Simulation summary

K2AuBr2Cl2 [Cmmm] (-0.5% biaxial strain in the (001) plane) was studied in HSE06, where its theoretical electronic band gap equals 0.00 eV.